Simulation summary

gas-phase reaction TaI3 → TaI2 + I
functional: PBE0-D3(BJ)
remark: a ground state's spin is unsure
bond dissociation enthalpy at 298 K: 317.9 kJ/mol
reaction entropy at 298 K and 1 bar: 109 J/(mol K)

gas-phase reaction MgCpMe → MgCp + Me
functional: ωB97M(2)//PBE0-D3(BJ)
remark: not checked against measurements
bond dissociation enthalpy at 298 K: 266.3 kJ/mol

gas-phase reaction Hf(NHMe)(OMe)3 → Hf(OMe)3 + NHMe
functional: PBE0-D3(BJ)
remark: not checked against measurements
bond dissociation enthalpy at 298 K: 379.5 kJ/mol
reaction entropy at 298 K and 1 bar: 197 J/(mol K)

gas-phase reaction Y(NHtBu)3 → Y(NHtBu)2 + NHtBu
functional: ωB97M(2)//PBE0-D3(BJ)
remark: not checked against measurements
bond dissociation enthalpy at 298 K: 380.3 kJ/mol